| formula | space group | theory | remark | ΔEf [eV/atom] |
|---|---|---|---|---|
| BiHgSrK | F-43m | r2SCAN | - | -0.7 |
| Ni4CaGeP2 | P4/mmm | HSE06 | - | -0.6 |
| GaAl2PtSr2 | P-6m2 | r2SCAN | - | -0.7 |
| SnMgPAs | I212121 | r2SCAN | - | -0.4 |
| IrNaCs2F6 | Fm-3m | r2SCAN | - | -2.6 |
| AuPO4 | I-4 | r2SCAN | doubtful: two programs disagree under PBEsol | -1.4 |
| AuNaC2 | P4/mmm | PET-MAD-S 1.6 (machine-learned potential) | - | 0.2 |
| KHCl2 | R-3m | r2SCAN | - | -1.4 |
| SrCoO2 | P3121 | SCAN+rVV10 | doubtful: it includes the strain energy of another functional's geometry | -2.1 |
| Pd2TaTiSi2 | Amm2 | r2SCAN+rVV10 | - | -0.4 |
| CuRh2Mo | I4/mmm | r2SCAN | - | -0.1 |
| Zn2GeSiAs4 | I-4 | HSE06 | - | -0.3 |
| SnNiCu | P4/nmm | WC | doubtful: it includes the strain energy of another functional's geometry | -0.1 |
| Zn5CuPt2 | I4/mmm | HSE06 | - | -0.4 |
| Cu5AuIn2 | I4/mmm | r2SCAN | - | 0.0 |
| InNi2PdSb | P3m1 | mBEEF | - | -0.3 |